First-principles data

1. initially bare Si(100), with buckled dimers (p(2×2)), after adding 13.5 F per nm², one impact of a neutral 5 eV H atom, incident along the normal, aimed at a point 0.1 Å from the highest Si atom, on a line that passes 1.30 Å from F 0.8 Å above the top and 1.50 Å from F 0.6 Å above the top, slab at 0 K, depths below the host's highest atom, negative above it: r2SCAN molecular dynamics (remark: one trajectory, not a mean) substrate kinetic energy E_k at 64.5 fs 0.23 eV
2. amorphous SiO2 with 4.1 Si-CH3 per nm², one impact of a neutral 25 eV H atom, incident along the normal, aimed at a point 0.1 Å from the highest Si atom, on a line that passes 1.28 Å from H 1.7 Å above the top and 1.40 Å from C 0.8 Å above the top, slab at 0 K, depths below the host's highest atom, negative above it: r2SCAN molecular dynamics (remark: the pseudopotentials make the closest collision's repulsion too low; one trajectory, not a mean; a learned potential made the glass) substrate kinetic energy E_k at 52.4 fs 1.53 eV
3. hydroxylated α-Al2O3(0001) with bridging OH at 15.3 per nm², one impact of a neutral 25 eV Ar atom, incidence along the normal, b = 1.63 Å to H at height 0.8 Å above the top and b = 1.67 Å to H at height 0.8 Å above the top, aimed 0.1 Å from the highest Al atom, slab at 0 K, depths referenced to the host's highest atom, positive below, negative above: r2SCAN molecular dynamics (remark: the total energy wasn't well conserved; one trajectory, not a mean) substrate kinetic energy E_k at 1.2 fs 0.00 eV, substrate kinetic energy E_k at 7.1 fs 0.00 eV, substrate kinetic energy E_k at 13 fs 0.02 eV, substrate kinetic energy E_k at 19 fs 0.42 eV, substrate kinetic energy E_k at 27 fs 4.44 eV, substrate kinetic energy E_k at 30 fs 7.44 eV
4. clean Si0.5Ge0.5(100) with the p(2×2) buckled-dimer reconstruction, one impact of a neutral 50 eV Ar atom, 0° incidence, aimed 0.1 Å from the midpoint of the widest opening between the uppermost atoms, line of flight 0.51 Å from a Ge atom lying 2.9 Å beneath the top and 1.52 Å from another Ge atom lying 4.3 Å beneath the top, T_slab = 0 K, depths below the topmost host atom (negative above): r2SCAN molecular dynamics (remark: one trajectory, not a mean) substrate kinetic energy E_k at 394.8 fs 6.14 eV
5. HfO2(-111) (monoclinic, clean surface), one impact of a neutral 25 eV C atom, normally incident, aimed 0.80 Å from O at depth 1.2 Å and 1.59 Å from Hf at depth 1.2 Å, substrate temperature 0 K, depths relative to the highest substrate atom, negative above it: r2SCAN molecular dynamics (remark: the total energy wasn't well conserved; one trajectory, not a mean) substrate kinetic energy E_k at 0.4 fs 0.00 eV, substrate kinetic energy E_k at 3.6 fs 0.00 eV, substrate kinetic energy E_k at 6.7 fs 0.00 eV, substrate kinetic energy E_k at 9.8 fs 0.01 eV, substrate kinetic energy E_k at 12.9 fs 0.05 eV, substrate kinetic energy E_k at 16 fs 0.43 eV
6. reconstructed, unterminated β-Si3N4(0001) slab, one impact of a neutral 25 eV Ar atom, normal incidence, aim offset 0.1 Å from the highest Si atom, miss distances 0.10 Å from Si 0.6 Å under the top and 1.66 Å from N at the top, slab 0 K, depth below the host's highest atom, negative above: r2SCAN molecular dynamics (remark: one trajectory, not a mean) substrate kinetic energy E_k at 1.2 fs 0.00 eV, substrate kinetic energy E_k at 7.1 fs 0.00 eV, substrate kinetic energy E_k at 13 fs 0.01 eV, substrate kinetic energy E_k at 19.2 fs 0.22 eV, substrate kinetic energy E_k at 25.2 fs 4.22 eV, substrate kinetic energy E_k at 31.8 fs 12.33 eV
7. TiN(111), with a full layer of O in the places of the next N, one impact of a neutral 25 eV Ar atom, incident at 0° to the surface normal, trajectory 0.46 Å from O (height 0.9 Å above the top) and 1.34 Å from a top-level Ti, 0 K slab, depth zero at the host's highest atom and increasing inward: r2SCAN molecular dynamics (remark: one trajectory, not a mean) substrate kinetic energy E_k at 68.5 fs 7.15 eV, substrate kinetic energy E_k at 93.5 fs 7.84 eV, substrate kinetic energy E_k at 113.1 fs 7.57 eV, substrate kinetic energy E_k at 132.7 fs 11.22 eV, substrate kinetic energy E_k at 151 fs 9.41 eV, substrate kinetic energy E_k at 169.3 fs 9.38 eV
8. monolayer of MoS2, one impact of a neutral 5 eV O atom, incident along the normal, aimed at a point 0.1 Å from the highest Mo atom, on a line that passes 1.77 Å from S at the top and 1.80 Å from S at the top, slab at 0 K, depths below the host's highest atom, negative above it: r2SCAN molecular dynamics (remark: the total energy wasn't well conserved; one trajectory, not a mean) substrate kinetic energy E_k at 1.2 fs 0.00 eV, substrate kinetic energy E_k at 9.2 fs 0.00 eV, substrate kinetic energy E_k at 17.3 fs 0.00 eV, substrate kinetic energy E_k at 25.8 fs 0.04 eV, substrate kinetic energy E_k at 35.2 fs 0.30 eV, substrate kinetic energy E_k at 50 fs 2.55 eV
9. GaN(0001) with 0.75 ML Cl (three per four top-layer Ga atoms), one impact of a neutral 25 eV Ar atom, normal incidence, impact parameters 1.42 Å to Cl (1.8 Å above the surface) and 0.16 Å to Ga (0.1 Å below), slab at 0 K, depth measured from the topmost host atom, positive inward: r2SCAN molecular dynamics (remark: one trajectory, not a mean) substrate kinetic energy E_k at 227.9 fs 9.39 eV, substrate kinetic energy E_k at 438.4 fs 8.48 eV
10. single-layer WSe2 nanosheet, one impact of a neutral 25 eV Ar atom, along the surface normal, projectile path 1.12 Å from Se at the top and 1.16 Å from W 1.7 Å down from the top, 0 K slab, depths from the highest atom of the host, negative above it: r2SCAN molecular dynamics (remark: one trajectory, not a mean) substrate kinetic energy E_k at 459.4 fs 7.73 eV